Relaxed structures from a DFT study of an adatom of Ag on free-standing monolayer InSe

They can include metastable forms and reference structures, such as a clean host or a free molecule. Learned potentials proposed many of the starting structures, and made any amorphous part.

A slab (AgIn72Se72, charge +2, net moment 1 μB), relaxed in r2SCAN+rVV10:
145
Lattice="24.0428 0 0 -12.0214 20.8217 0 0 0 21" pbc="T T F"
Se 0.002 2.352 7.127
Se -7.98 16.177 7.127
Se 7.984 16.177 7.126
Se 12.024 16.171 7.112
Se -9.995 19.678 7.111
Se 9.999 19.678 7.112
Se 4.013 2.317 7.18
Se 8.008 2.31 7.203
Se 12.023 2.306 7.231
Se 16.039 2.31 7.204
Se 20.033 2.318 7.179
Se -2.009 5.786 7.179
Se 2.013 5.786 7.179
Se 6.011 5.782 7.182
Se 10.013 5.788 7.232
Se 14.034 5.789 7.232
Se 18.035 5.783 7.181
Se -4.017 9.248 7.193
Se 0.002 9.249 7.225
Se 4.021 9.248 7.193
Se 8.017 9.257 7.182
Se 12.023 9.264 7.205
Se 16.029 9.257 7.182
Se -6.011 12.718 7.179
Se -2.007 12.728 7.225
Se 2.01 12.728 7.224
Se 6.015 12.718 7.179
Se 10.018 12.72 7.179
Se 14.028 12.72 7.179
Se -4 16.201 7.179
Se 0.002 16.209 7.193
Se 4.004 16.201 7.179
Se -6.004 19.668 7.18
Se -2.004 19.666 7.182
Se 2.008 19.666 7.181
Se 6.007 19.667 7.179
In 0.002 0.018 8.329
In -10.001 17.344 8.329
In 10.005 17.343 8.329
In 4.008 0 8.429
In 20.038 0 8.427
In -2 3.471 8.442
In 2.004 3.472 8.442
In -8.011 13.883 8.443
In 8.014 13.883 8.442
In 12.023 13.882 8.427
In -6.009 17.351 8.442
In 6.013 17.35 8.442
In 6.007 3.478 8.467
In 10.006 3.463 8.471
In 14.04 3.463 8.47
In 18.04 3.479 8.467
In 0.002 6.914 8.458
In 4.013 6.933 8.465
In 20.033 6.933 8.466
In 7.991 6.955 8.47
In 12.023 6.956 8.471
In 16.055 6.956 8.47
In -2.021 10.401 8.461
In 2.024 10.401 8.461
In 6.021 10.413 8.465
In 10.009 10.413 8.467
In 14.037 10.413 8.467
In 18.025 10.412 8.466
In -4.029 13.895 8.458
In 0.002 13.903 8.461
In 4.032 13.895 8.458
In -2.007 17.36 8.465
In 2.011 17.36 8.465
In -4.002 20.814 8.467
In 0.002 20.794 8.47
In 4.005 20.813 8.467
In 0.003 0.061 11.104
In -9.963 17.323 11.104
In 9.968 17.322 11.104
In 4.086 0.045 11.225
In 19.959 0.046 11.223
In -2.004 3.471 11.23
In 2.008 3.472 11.23
In 0.002 6.912 11.245
In 12.023 13.792 11.224
In -8.013 13.88 11.231
In -4.03 13.896 11.245
In 4.034 13.896 11.244
In 8.016 13.88 11.23
In -6.007 17.354 11.23
In 6.011 17.354 11.229
In 6.012 3.485 11.255
In 10.007 3.463 11.262
In 14.039 3.463 11.262
In 18.036 3.486 11.255
In 4.012 6.933 11.252
In 20.035 6.933 11.252
In 7.991 6.955 11.257
In 12.023 6.956 11.262
In 16.056 6.956 11.257
In -2.021 10.401 11.253
In 2.024 10.401 11.253
In 6.021 10.414 11.252
In 10.006 10.406 11.255
In 14.041 10.406 11.255
In 18.025 10.414 11.252
In 0.002 13.903 11.252
In -2.008 17.359 11.252
In 2.012 17.359 11.251
In -3.993 20.815 11.255
In 0.002 20.794 11.257
In 3.997 20.814 11.254
Se 12.024 16.232 12.411
Se -10.048 19.647 12.413
Se 10.051 19.648 12.411
Se 0.002 2.29 12.495
Se 4.002 2.319 12.531
Se 8.005 2.308 12.526
Se 12.023 2.304 12.502
Se 16.042 2.308 12.525
Se 20.044 2.318 12.53
Se -2.003 5.77 12.523
Se 2.007 5.77 12.523
Se 6.007 5.784 12.545
Se 10.011 5.789 12.501
Se 14.036 5.79 12.501
Se 18.039 5.785 12.546
Se -4.016 9.249 12.525
Se 0.002 9.244 12.486
Se 4.019 9.249 12.525
Se 8.013 9.259 12.545
Se 12.023 9.268 12.525
Se 16.033 9.26 12.545
Se -6.022 12.731 12.523
Se -2.011 12.731 12.487
Se 2.015 12.731 12.487
Se 6.025 12.732 12.523
Se 10.012 12.729 12.53
Se 14.034 12.729 12.531
Se -8.034 16.208 12.495
Se -4.017 16.204 12.523
Se 0.002 16.207 12.524
Se 4.021 16.204 12.523
Se 8.038 16.208 12.494
Se -6.008 19.658 12.531
Se -2.004 19.661 12.545
Se 2.008 19.661 12.545
Se 6.012 19.657 12.53
Ag 12.017 18.506 13.889

A slab (AgIn72Se72, charge +1), relaxed in r2SCAN+rVV10:
145
Lattice="24.0428 0 0 -12.0214 20.8217 0 0 0 21" pbc="T T F"
Se 12.021 16.168 7.132
Se -9.993 19.679 7.136
Se 9.995 19.678 7.135
Se 4.017 2.324 7.21
Se 8.021 2.317 7.224
Se 12.023 2.315 7.229
Se 16.024 2.317 7.225
Se 20.028 2.323 7.212
Se 0.001 2.358 7.153
Se -2.006 5.796 7.209
Se 2.009 5.797 7.209
Se 6.015 5.787 7.222
Se 10.02 5.783 7.229
Se 14.025 5.783 7.229
Se 18.03 5.786 7.222
Se 12.022 9.248 7.224
Se -4.005 9.254 7.216
Se 0.002 9.258 7.213
Se 4.008 9.255 7.218
Se 8.014 9.25 7.223
Se 16.031 9.25 7.221
Se -6 12.715 7.207
Se -1.998 12.723 7.212
Se 2.002 12.723 7.214
Se 6.003 12.716 7.211
Se 10.013 12.712 7.212
Se 14.03 12.712 7.21
Se -7.975 16.173 7.152
Se -3.993 16.192 7.208
Se 0.002 16.195 7.218
Se 3.997 16.192 7.211
Se 7.978 16.173 7.157
Se -5.996 19.668 7.209
Se -1.997 19.667 7.221
Se 2.001 19.666 7.223
Se 5.998 19.667 7.213
In 0 0.023 8.346
In -9.998 17.339 8.345
In 10.001 17.34 8.349
In 4.015 0.004 8.45
In 12.022 13.876 8.449
In 8.029 0.006 8.495
In 12.023 0.003 8.503
In 16.017 0.006 8.498
In 20.032 0.003 8.451
In -2.003 3.485 8.469
In 2.005 3.484 8.467
In 6.023 3.479 8.495
In 10.023 3.473 8.506
In 14.022 3.473 8.507
In 18.022 3.479 8.497
In -4.009 6.946 8.494
In 0.001 6.949 8.486
In 4.012 6.946 8.495
In 8.018 6.939 8.503
In 12.023 6.936 8.506
In 16.027 6.939 8.502
In -6.006 10.406 8.494
In -2.001 10.412 8.492
In 2.004 10.412 8.493
In 6.009 10.406 8.496
In 10.018 10.397 8.496
In 14.028 10.397 8.495
In -8 13.873 8.466
In -3.999 13.877 8.485
In 0.001 13.88 8.492
In 4.001 13.877 8.488
In 8.004 13.874 8.471
In -5.997 17.346 8.466
In 6 17.345 8.471
In -1.996 17.352 8.494
In 1.999 17.352 8.496
In -0.001 0.067 11.12
In -9.962 17.317 11.118
In 9.964 17.319 11.123
In 19.949 0.05 11.245
In 4.098 0.052 11.244
In 12.022 13.78 11.243
In 8.038 0.007 11.281
In 12.023 0.003 11.289
In 16.009 0.007 11.284
In -2.006 3.483 11.255
In 2.008 3.484 11.253
In 6.028 3.486 11.282
In 10.024 3.473 11.292
In 14.022 3.473 11.293
In 18.017 3.486 11.283
In -4.007 6.945 11.28
In 0.001 6.947 11.271
In 4.01 6.945 11.28
In 8.018 6.94 11.289
In 12.023 6.935 11.292
In 16.028 6.94 11.288
In -6.006 10.408 11.279
In -2.001 10.412 11.277
In 2.004 10.412 11.278
In 6.009 10.408 11.282
In 10.015 10.389 11.283
In 14.031 10.389 11.281
In -8.003 13.872 11.252
In -4.001 13.878 11.27
In 0.001 13.88 11.278
In 4.003 13.878 11.273
In 8.006 13.873 11.257
In -5.997 17.349 11.252
In 6 17.348 11.257
In -1.998 17.351 11.28
In 2.001 17.351 11.282
Se 12.024 16.225 12.426
Se -10.043 19.65 12.418
Se 10.046 19.65 12.425
Se 0.002 2.291 12.513
Se 4.004 2.323 12.549
Se 20.041 2.322 12.55
Se -1.999 5.778 12.548
Se 2.001 5.777 12.547
Se -6.013 12.731 12.546
Se 6.016 12.731 12.549
Se 14.036 12.724 12.547
Se -8.033 16.207 12.51
Se -4.014 16.195 12.546
Se 4.016 16.195 12.549
Se 8.037 16.207 12.516
Se -6.003 19.657 12.549
Se 8.014 2.313 12.565
Se 12.022 2.312 12.57
Se 16.031 2.314 12.567
Se 6.009 5.788 12.565
Se 10.018 5.785 12.57
Se 14.028 5.785 12.57
Se 18.037 5.788 12.565
Se -4.004 9.256 12.557
Se 0.001 9.253 12.554
Se 4.006 9.256 12.559
Se 8.012 9.255 12.566
Se 12.023 9.255 12.565
Se 16.035 9.255 12.564
Se -2.004 12.726 12.554
Se 2.006 12.725 12.556
Se 10.011 12.724 12.55
Se 0.001 16.193 12.558
Se -2 19.661 12.565
Se 2.003 19.661 12.567
Se 6.007 19.657 12.552
Ag 12.027 18.509 13.868

A slab (AgIn72Se72, charge +1), relaxed in r2SCAN+rVV10:
145
Lattice="24.0428 0 0 -12.0214 20.8217 0 0 0 21" pbc="T T F"
Se -0.001 2.384 7.085
Se -9.957 19.629 7.084
Se 9.955 19.629 7.088
Se 4.02 2.321 7.168
Se 8.02 2.314 7.197
Se 12.02 2.312 7.202
Se 16.021 2.313 7.197
Se 20.02 2.321 7.164
Se -2.01 5.803 7.184
Se 2.009 5.803 7.185
Se 6.013 5.789 7.199
Se 10.018 5.784 7.203
Se 14.022 5.784 7.202
Se 18.027 5.789 7.196
Se -4.009 9.258 7.199
Se -0.001 9.261 7.197
Se 4.008 9.258 7.202
Se 8.012 9.254 7.204
Se 12.02 9.252 7.203
Se 16.028 9.254 7.202
Se -6.008 12.72 7.199
Se -2.003 12.724 7.201
Se 2.002 12.724 7.202
Se 6.006 12.72 7.202
Se 10.014 12.718 7.199
Se 14.027 12.717 7.197
Se -8.001 16.179 7.184
Se -4.001 16.189 7.195
Se 0 16.192 7.201
Se 4 16.189 7.198
Se 7.998 16.178 7.184
Se 12.02 16.176 7.165
Se -5.992 19.66 7.183
Se -1.999 19.662 7.199
Se 1.998 19.662 7.2
Se 5.99 19.659 7.183
In 0 0 8.156
In 4.02 0.001 8.415
In 20.019 0.002 8.414
In 2.011 3.481 8.415
In 22.029 3.48 8.413
In 10.012 17.336 8.414
In 14.029 17.337 8.413
In 8.027 0.002 8.472
In 12.02 0 8.479
In 16.014 0.002 8.472
In 6.024 3.477 8.465
In 10.022 3.473 8.478
In 14.018 3.473 8.477
In 18.018 3.478 8.462
In 8.019 6.943 8.48
In 12.02 6.94 8.48
In 16.021 6.943 8.477
In -0.001 6.952 8.463
In 4.015 6.95 8.474
In 20.025 6.95 8.472
In -2.005 10.414 8.477
In 2.003 10.414 8.478
In 6.011 10.409 8.482
In 10.017 10.403 8.48
In 14.023 10.403 8.478
In 18.03 10.409 8.479
In -4.005 13.878 8.476
In -0.001 13.88 8.479
In 4.003 13.877 8.478
In 8.009 13.868 8.474
In 12.021 13.865 8.465
In 16.032 13.867 8.472
In -6.001 17.345 8.461
In -2.001 17.349 8.476
In 1.999 17.349 8.477
In 6 17.345 8.463
In 0.002 0.002 10.91
In 4.063 0.04 11.205
In 19.976 0.042 11.204
In 2.067 3.498 11.205
In 18.001 3.487 11.25
In 21.974 3.496 11.203
In -0.001 6.944 11.247
In -6.006 17.348 11.244
In 6.006 17.348 11.246
In 10.024 17.278 11.204
In 14.015 17.28 11.203
In 8.027 0.002 11.258
In 12.021 0 11.266
In 16.014 0.002 11.258
In 6.039 3.486 11.253
In 10.025 3.474 11.264
In 14.016 3.474 11.264
In 4.015 6.949 11.26
In 8.02 6.944 11.266
In 12.02 6.94 11.267
In 16.02 6.944 11.263
In 20.025 6.949 11.258
In -6.012 10.41 11.265
In -2.004 10.412 11.263
In 2.002 10.412 11.264
In 6.011 10.41 11.268
In 10.017 10.402 11.266
In 14.024 10.401 11.264
In 12.021 13.848 11.252
In -4.006 13.879 11.262
In -0.001 13.88 11.264
In 4.005 13.88 11.264
In 8.01 13.869 11.26
In 16.032 13.867 11.258
In -2.002 17.349 11.262
In 2.001 17.35 11.263
Se -0.001 2.256 12.384
Se -10.067 19.691 12.38
Se 10.066 19.693 12.377
Se 4.012 2.316 12.52
Se 8.016 2.312 12.538
Se 12.021 2.312 12.544
Se 16.025 2.313 12.537
Se 20.027 2.318 12.519
Se -2.003 5.768 12.519
Se 2 5.769 12.523
Se 6.011 5.784 12.54
Se 10.017 5.783 12.544
Se 14.024 5.783 12.543
Se 18.03 5.785 12.537
Se -0.002 9.244 12.536
Se -4.006 9.252 12.541
Se 4.004 9.252 12.544
Se 8.013 9.254 12.546
Se 12.021 9.253 12.544
Se 16.029 9.254 12.543
Se -6.011 12.726 12.541
Se -2.005 12.723 12.541
Se 2.003 12.723 12.542
Se 6.01 12.726 12.543
Se 10.016 12.723 12.539
Se 14.026 12.722 12.538
Se -8.026 16.203 12.517
Se -4.015 16.198 12.535
Se -0.001 16.194 12.541
Se 4.014 16.199 12.536
Se 8.024 16.204 12.523
Se 12.021 16.187 12.522
Se -6.023 19.668 12.519
Se -2.006 19.662 12.541
Se 2.004 19.663 12.542
Se 6.022 19.669 12.521
Ag 12.016 20.815 13.916

A slab (AgIn72Se72, net moment 1 μB), relaxed in r2SCAN+rVV10:
145
Lattice="24.0428 0 0 -12.0214 20.8217 0 0 0 21" pbc="T T F"
Se 0 2.328 7.049
Se 20.035 2.329 7.05
Se 10.005 12.715 7.05
Se 8.002 16.187 7.048
Se 12.022 16.18 7.049
Se 5.997 19.657 7.049
Se 10.006 19.672 7.05
Se 4.008 2.329 7.051
Se 8.015 2.313 7.062
Se 12.021 2.312 7.06
Se 16.028 2.313 7.061
Se -2.004 5.789 7.063
Se 2.004 5.789 7.064
Se 6.011 5.785 7.063
Se 10.017 5.784 7.061
Se 14.025 5.784 7.06
Se 18.032 5.785 7.062
Se -4.006 9.254 7.064
Se 0 9.256 7.062
Se 4.006 9.254 7.065
Se 8.013 9.252 7.062
Se 12.021 9.253 7.062
Se 16.03 9.253 7.062
Se -6.006 12.721 7.064
Se -2.002 12.723 7.062
Se 2.001 12.723 7.061
Se 6.006 12.721 7.062
Se 14.039 12.715 7.051
Se -8.001 16.187 7.051
Se -4.002 16.192 7.065
Se 0 16.193 7.065
Se 4.002 16.192 7.062
Se -10.005 19.671 7.051
Se -5.997 19.657 7.051
Se -2.002 19.663 7.063
Se 2.002 19.664 7.062
In 0 0.007 8.294
In 4.028 0.012 8.324
In 8.018 0 8.337
In 12.021 0.001 8.339
In 16.025 0 8.336
In 20.015 0.011 8.321
In -2.007 3.476 8.332
In 2.007 3.475 8.333
In 6.013 3.472 8.337
In 10.02 3.471 8.336
In 14.024 3.471 8.335
In 18.03 3.473 8.336
In -4.01 6.942 8.339
In 0 6.945 8.339
In 4.009 6.942 8.34
In 8.015 6.94 8.339
In 12.022 6.938 8.335
In 16.028 6.94 8.338
In -6.01 10.408 8.34
In -2.002 10.411 8.34
In 2.002 10.411 8.339
In 6.01 10.408 8.339
In 10.017 10.407 8.336
In 14.026 10.407 8.336
In -8.011 13.875 8.333
In -4.003 13.878 8.339
In 0 13.879 8.339
In 4.003 13.878 8.337
In 8.011 13.875 8.331
In 12.021 13.857 8.322
In -10.012 17.347 8.294
In 10.013 17.347 8.293
In -6.004 17.351 8.333
In -2.001 17.352 8.34
In 2.001 17.352 8.339
In 6.004 17.351 8.331
In -0.001 0.028 11.078
In 4.046 0.022 11.123
In 8.028 0.001 11.123
In 12.022 0 11.125
In 16.015 0 11.122
In 19.995 0.023 11.12
In 2.01 3.475 11.119
In 6.019 3.481 11.123
In 10.021 3.472 11.121
In 14.022 3.472 11.12
In 18.024 3.482 11.122
In 22.032 3.475 11.119
In -4.01 6.942 11.125
In 0 6.944 11.124
In 4.01 6.942 11.126
In 8.015 6.94 11.125
In 12.021 6.937 11.121
In 16.028 6.94 11.124
In -6.011 10.407 11.125
In -2.003 10.411 11.125
In 2.003 10.411 11.125
In 6.011 10.407 11.125
In 10.012 10.398 11.122
In 14.031 10.398 11.122
In 12.022 13.835 11.121
In -4.004 13.879 11.125
In 0 13.88 11.125
In 4.005 13.879 11.123
In 8.014 13.872 11.118
In 16.029 13.872 11.12
In -9.994 17.336 11.078
In 9.993 17.336 11.077
In -6.003 17.355 11.12
In -2.001 17.352 11.126
In 2.001 17.353 11.125
In 6.003 17.355 11.117
Se 0 2.309 12.392
Se 4.014 2.327 12.404
Se 8.016 2.314 12.396
Se 12.022 2.314 12.399
Se 16.027 2.314 12.395
Se 20.028 2.327 12.403
Se -2.003 5.783 12.398
Se 2.003 5.782 12.399
Se 6.012 5.789 12.405
Se 10.019 5.783 12.399
Se 14.024 5.783 12.398
Se 18.031 5.789 12.404
Se 8.01 9.25 12.405
Se 16.033 9.25 12.404
Se -4.006 9.254 12.401
Se 0 9.255 12.402
Se 4.006 9.255 12.401
Se 12.021 9.251 12.396
Se -6.011 12.725 12.399
Se -2.002 12.724 12.402
Se 2.003 12.724 12.401
Se 6.012 12.725 12.397
Se 10.009 12.711 12.402
Se 14.033 12.71 12.403
Se -8.018 16.196 12.393
Se -4.008 16.195 12.399
Se 0 16.193 12.401
Se 4.008 16.195 12.397
Se 8.017 16.196 12.39
Se 12.02 16.22 12.39
Se -10.042 19.651 12.391
Se -5.995 19.664 12.405
Se -1.998 19.663 12.405
Se 1.998 19.663 12.404
Se 5.995 19.664 12.402
Se 10.039 19.651 12.388
Ag 12.02 18.509 13.952

A slab (AgIn72Se72, net moment 1 μB), relaxed in r2SCAN+rVV10:
145
Lattice="24.0428 0 0 -12.0214 20.8217 0 0 0 21" pbc="T T F"
Se -0.006 2.459 7.599
Se 16.023 9.246 7.647
Se -4.011 9.268 7.641
Se -6.015 12.727 7.643
Se 14.018 12.715 7.648
Se -8.005 16.18 7.629
Se 7.994 16.183 7.648
Se -9.964 19.63 7.555
Se 9.953 19.629 7.566
Se 3.96 2.339 7.723
Se 7.991 2.32 7.674
Se 12.012 2.315 7.668
Se 16.034 2.317 7.673
Se 20.065 2.337 7.716
Se -2.011 5.786 7.731
Se 1.997 5.786 7.736
Se 6.001 5.779 7.664
Se 10.007 5.779 7.659
Se 14.015 5.778 7.655
Se 18.024 5.778 7.655
Se 8 9.247 7.658
Se 12.01 9.245 7.651
Se -0.006 9.263 7.666
Se 3.996 9.269 7.652
Se -2.008 12.733 7.658
Se 1.996 12.733 7.665
Se 6 12.729 7.659
Se 10.002 12.715 7.657
Se -4.01 16.203 7.656
Se -0.005 16.205 7.661
Se 3.999 16.202 7.668
Se 12.009 16.18 7.681
Se -6.014 19.672 7.673
Se -2.01 19.674 7.661
Se 1.998 19.673 7.666
Se 6.001 19.669 7.68
In -0.003 0.077 8.658
In 8.012 0.006 8.945
In 12.014 0.002 8.943
In 10.005 3.47 8.942
In 14.02 3.47 8.94
In 8.004 6.935 8.938
In 12.012 6.934 8.931
In 16.021 6.934 8.928
In 4.021 6.968 8.946
In 20.005 6.968 8.936
In -2.013 10.419 8.935
In 1.997 10.42 8.943
In 6.001 10.415 8.932
In 10.006 10.399 8.929
In 14.018 10.399 8.921
In 18.025 10.414 8.917
In -4.016 13.886 8.926
In -0.008 13.892 8.936
In 4 13.887 8.94
In 8.004 13.88 8.935
In 12.012 13.852 8.933
In 16.023 13.878 8.918
In -6.023 17.345 8.927
In 6.009 17.346 8.942
In -10.014 17.353 8.904
In -2.01 17.36 8.936
In 1.995 17.36 8.942
In 10.002 17.357 8.926
In -8.039 20.814 8.926
In 8.024 20.817 8.929
In 16.018 0.005 8.95
In -1.99 3.483 9.035
In 1.972 3.485 9.044
In 5.996 3.479 8.963
In 18.03 3.479 8.957
In -0.008 6.973 8.983
In 12.024 19.637 11.117
In 3.988 0.006 11.713
In 8.012 0.004 11.728
In 12.016 0.001 11.728
In 16.023 0.004 11.733
In 20.05 0.008 11.716
In 5.988 3.476 11.748
In 10.005 3.468 11.727
In 14.021 3.468 11.725
In 18.036 3.477 11.742
In 8.005 6.929 11.723
In 12.013 6.93 11.716
In 16.02 6.93 11.714
In 4.034 6.995 11.722
In 19.992 6.994 11.712
In -2.017 10.429 11.722
In 1.999 10.43 11.73
In 6.005 10.419 11.716
In 10.004 10.385 11.713
In 14.021 10.385 11.706
In 18.021 10.418 11.701
In 12.012 13.805 11.715
In -4.017 13.889 11.711
In -0.009 13.896 11.72
In 4 13.89 11.725
In 7.994 13.856 11.721
In 16.033 13.853 11.704
In 9.977 17.223 11.725
In 14.04 17.209 11.701
In -6.021 17.345 11.713
In 6.005 17.347 11.728
In -2.01 17.361 11.72
In 1.994 17.361 11.726
In -1.963 3.492 11.835
In 1.937 3.496 11.845
In -0.009 6.985 11.763
Se 3.985 2.297 13.019
Se 8.001 2.314 13.008
Se 12.014 2.315 13
Se 16.025 2.317 13.007
Se 20.035 2.302 13.019
Se 6.004 5.792 13.014
Se 10.012 5.781 13
Se 14.016 5.782 12.996
Se 18.021 5.794 13.005
Se -2.063 5.878 12.995
Se 2.044 5.882 13.003
Se 8 9.245 12.993
Se 12.015 9.243 12.989
Se 16.027 9.246 12.982
Se -4.029 9.294 13.002
Se -0.011 9.306 13.019
Se 4.01 9.295 13.013
Se -6.012 12.72 12.989
Se -2.015 12.745 12.992
Se 1.994 12.746 13
Se 5.995 12.721 13.004
Se 9.996 12.692 12.998
Se 14.033 12.693 12.988
Se -7.984 16.142 13.019
Se 7.966 16.145 13.04
Se 12.014 16.114 12.998
Se -4.014 16.2 12.99
Se -0.01 16.207 13
Se 3.995 16.203 13.002
Se -9.939 19.554 13.034
Se 9.97 19.587 13.016
Se -6.021 19.663 12.98
Se -2.009 19.668 13.005
Se 1.998 19.67 13.008
Se 6.017 19.668 12.988
Ag 0.071 0.38 13.419
Se -0.017 2.848 13.445

A slab (AgIn72Se72, net moment 1 μB), relaxed in r2SCAN+rVV10:
145
Lattice="24.0428 0 0 -12.0214 20.8217 0 0 0 21" pbc="T T F"
Se -0.009 2.458 7.599
Se 12.012 9.243 7.647
Se 16.024 9.244 7.649
Se -4.012 9.267 7.643
Se 3.994 9.266 7.646
Se -6.017 12.726 7.646
Se 5.999 12.725 7.649
Se 10.004 12.713 7.649
Se 14.02 12.713 7.648
Se -8.009 16.18 7.635
Se 7.99 16.179 7.636
Se -9.968 19.629 7.558
Se 9.948 19.627 7.557
Se 3.96 2.337 7.719
Se 7.991 2.317 7.672
Se 12.012 2.313 7.666
Se 16.034 2.317 7.67
Se 20.065 2.336 7.717
Se -2.013 5.785 7.732
Se 1.995 5.784 7.735
Se 6 5.777 7.66
Se 10.007 5.777 7.656
Se 14.016 5.777 7.654
Se 18.025 5.777 7.657
Se 8 9.244 7.651
Se -0.008 9.261 7.666
Se -2.011 12.73 7.658
Se 1.993 12.73 7.659
Se -4.014 16.201 7.658
Se -0.009 16.203 7.657
Se 3.996 16.201 7.659
Se 12.013 16.179 7.678
Se -6.017 19.669 7.673
Se -2.014 19.672 7.661
Se 1.995 19.672 7.66
Se 5.999 19.669 7.674
In -0.012 0.075 8.655
In 8.009 0.004 8.946
In 12.012 0 8.939
In 16.015 0.004 8.944
In 10.005 3.468 8.939
In 14.02 3.469 8.937
In 8.004 6.933 8.932
In 12.012 6.932 8.928
In 16.021 6.933 8.929
In 4.021 6.966 8.942
In 20.004 6.967 8.939
In -2.014 10.417 8.936
In 1.996 10.418 8.938
In 6 10.412 8.923
In 10.007 10.397 8.922
In 14.018 10.397 8.921
In 18.024 10.413 8.92
In -4.018 13.884 8.928
In -0.009 13.89 8.933
In 3.999 13.884 8.93
In 8.002 13.877 8.924
In 12.013 13.851 8.929
In 16.022 13.878 8.921
In -6.025 17.344 8.93
In 6.007 17.344 8.932
In -10.018 17.355 8.913
In -2.012 17.358 8.934
In 1.993 17.358 8.935
In 9.999 17.353 8.913
In -8.04 20.813 8.925
In 8.023 20.814 8.926
In -1.991 3.484 9.038
In 1.972 3.482 9.04
In 5.996 3.477 8.96
In 18.03 3.477 8.957
In -0.01 6.971 8.983
In 12.011 19.635 11.115
In 3.983 0.005 11.713
In 8.007 0.002 11.728
In 12.012 -0.001 11.725
In 16.017 0.002 11.727
In 20.043 0.005 11.713
In 5.989 3.475 11.745
In 10.005 3.466 11.724
In 14.02 3.466 11.723
In 18.037 3.474 11.742
In 8.005 6.928 11.718
In 12.012 6.928 11.713
In 16.02 6.928 11.715
In 4.033 6.992 11.718
In 19.992 6.993 11.715
In -2.017 10.428 11.723
In 1.999 10.428 11.725
In 6.004 10.416 11.707
In 10.004 10.384 11.706
In 14.021 10.383 11.705
In 18.02 10.417 11.704
In 12.013 13.803 11.711
In -4.017 13.888 11.713
In -0.009 13.894 11.717
In 3.999 13.888 11.715
In 7.993 13.853 11.71
In 16.032 13.852 11.708
In 9.98 17.214 11.712
In 14.043 17.216 11.711
In -6.021 17.344 11.716
In 6.004 17.344 11.718
In -2.011 17.359 11.719
In 1.993 17.359 11.719
In -1.96 3.493 11.839
In 1.941 3.492 11.841
In -0.009 6.983 11.763
Se 3.988 2.297 13.018
Se 8.001 2.314 13.006
Se 12.013 2.313 12.997
Se 16.024 2.314 13.004
Se 20.037 2.298 13.018
Se 6.005 5.791 13.01
Se 10.011 5.78 12.996
Se 14.015 5.78 12.995
Se 18.02 5.791 13.006
Se -2.063 5.879 12.998
Se 2.044 5.878 13
Se 8 9.245 12.986
Se 12.013 9.242 12.985
Se 16.026 9.244 12.983
Se -4.03 9.294 13.004
Se -0.009 9.304 13.018
Se 4.011 9.293 13.007
Se -6.013 12.719 12.992
Se -2.013 12.744 12.993
Se 1.995 12.744 12.994
Se 5.995 12.719 12.994
Se 9.995 12.691 12.989
Se 14.031 12.69 12.988
Se -7.983 16.142 13.024
Se 7.965 16.141 13.027
Se 12.013 16.112 12.996
Se -4.013 16.199 12.992
Se -0.009 16.205 12.996
Se 3.996 16.2 12.992
Se -9.964 19.57 13.023
Se 9.946 19.569 13.023
Se -6.027 19.663 12.982
Se -2.012 19.667 13.003
Se 1.994 19.667 13.003
Se 6.009 19.664 12.981
Ag -0.005 0.375 13.418
Se -0.01 2.846 13.443
